Task: estimate the a search for other structures (r²SCAN, from learned potentials' guesses) result for inverse spinel magnesium orthostannate [#74].
Answer: energy difference E(lowest other structure found) − E(crystal) -10 meV/atom

Task: estimate the a search for other structures (r²SCAN, from learned potentials' guesses) result for Ca3LaGe4 [#25].
Answer: energy difference E(lowest other structure found) − E(crystal) 2 meV/atom